Simulation summary

crystal; system; theory; remark; thermodynamic threshold energy at 0 K [eV]
gas-phase electron-impact dissociative ionization e + AsBr2 → AsBr⁺ + Br + 2e; -; B2GP-PLYP-D3(BJ)//ωB97X-D3(BJ); not checked against measurements; 11.26
electron-attachment-induced cleavage of vapor-phase CF3CHFCHF2 into neutral CHF2CFCF3 and the atomic hydrogen anion; parent molecule: 1,1,1,2,3,3-hexafluoropropane; r2SCAN-D4//ωB97X-D3(BJ); not checked against measurements; 3.37
the gas-phase dissociative ionization e⁻ + InF3(SMe2) → InF3⁺ + Me2S + 2 e⁻; -; B2GP-PLYP-D3(BJ)//ωB97X-D3(BJ); not checked against measurements; 14.53
gas-phase dissociative electron attachment e⁻ + AlH(OtBu) → AlH + OtBu⁻; -; B2GP-PLYP-D3(BJ)//ωB97X-D3(BJ); not checked against measurements; 1.78
the gas-phase dissociative ionization e⁻ + Et2O → CH3CH2OCH2CH2 + H⁺ + 2 e⁻; parent molecule: diethyl ether; ωB97M-V//ωB97X-D3(BJ); -; 17.77
gas-phase ion-pair formation e⁻ + ReO(OMe) → ReO⁻ + OCH3⁺ (rearranged) + e⁻; -; PBE0-D3(BJ)//ωB97X-D3(BJ); not checked against measurements; 10.36
gas-phase dissociative ionization e⁻ + GeHEt → GeH⁺ + C2H5 + 2 e⁻; -; PBE0-D3(BJ)//ωB97X-D3(BJ); not checked against measurements; 10.30
the gas-phase ion-pair formation e⁻ + NbOCl → NbO⁺ + Cl⁻ + e⁻; -; r2SCAN-D4//ωB97X-D3(BJ); not checked against measurements; 8.42
negative-ion formation pathway Al(NCO) + e⁻ → NCO⁻ + Al in the gas phase; -; CCSD(T)//ωB97X-D3(BJ); not checked against measurements; 1.71
the gas-phase dissociative ionization e⁻ + Ge(OH)(acac) → Ge(acac)⁺ + OH + 2 e⁻; acac: acetylacetonato; ωB97M-V//ωB97X-D3(BJ); not checked against measurements; 9.82
the gas-phase dissociative electron attachment e⁻ + HfCpCl → HfCp⁻ + Cl; -; PBE0-D3(BJ)//ωB97X-D3(BJ); "not checked against measurements; a ground state's spin is unsure"; 4.98
the gas-phase dissociative electron attachment e⁻ + HfF4(AsH3) → HfF3(AsH3) + F⁻; -; PBE0-D3(BJ)//ωB97X-D3(BJ); not checked against measurements; 3.57
the gas-phase dissociative ionization e⁻ + VO(OH)3 → V(OH)3⁺ + O + 2 e⁻; -; B2GP-PLYP-D3(BJ)//ωB97X-D3(BJ); not checked against measurements; 14.17
appearance of Cl⁺ from gaseous MoCl3I under electron impact (co-products: MoCl2I + 2 e⁻); -; r2SCAN-D4//ωB97X-D3(BJ); not checked against measurements; 16.73
gas-phase ion-pair formation e⁻ + LuMe3 → LuMe2⁺ + CH3⁻ + e⁻; -; ωB97M-V//ωB97X-D3(BJ); not checked against measurements; 8.77
gas-phase dissociative ionization e⁻ + MgCl(NEt2) → Mg(NEt2) + Cl⁺ + 2 e⁻; -; PBE0-D3(BJ)//ωB97X-D3(BJ); not checked against measurements; 17.77
the gas-phase dissociative electron attachment e⁻ + SO2Br → SO2⁻ + Br; -; CCSD(T)//ωB97X-D3(BJ); not checked against measurements; -1.21
gas-phase dissociative ionization e⁻ + SnEtCl → SnEt + Cl⁺ + 2 e⁻; -; CCSD(T)//ωB97X-D3(BJ); not checked against measurements; 16.86
dipolar dissociation (DD) channel e⁻ + GeF2(NH2) → F⁻ + [GeF(NH2)]⁺ + e⁻ (gas phase); -; CCSD(T)//ωB97X-D3(BJ); not checked against measurements; 9.51
the gas-phase dissociative ionization e⁻ + Zn(OH)(hfac) → Zn(hfac)⁺ + OH + 2 e⁻; hfac: hexafluoroacetylacetonato; r2SCAN-D4//ωB97X-D3(BJ); not checked against measurements; 11.96
gas-phase dissociative ionization e⁻ + Si(O)MeCl → Si(O)Me⁺ + Cl + 2 e⁻; -; B2GP-PLYP-D3(BJ)//ωB97X-D3(BJ); not checked against measurements; 12.61
dissociative electron attachment to gas-phase C2HF5 yielding C2F5⁻ + H; parent molecule: pentafluoroethane; CCSD(T)//ωB97X-D3(BJ); not checked against measurements; 2.50
reaction Cu(OH)2(g) + e⁻ → Cu(OH)⁻(g) + OH(g); -; CCSD(T)//ωB97X-D3(BJ); not checked against measurements; 1.98
gas-phase dissociative electron attachment e⁻ + PH(OMe) → P(OMe)⁻ + H; -; r2SCAN-D4//ωB97X-D3(BJ); not checked against measurements; 2.45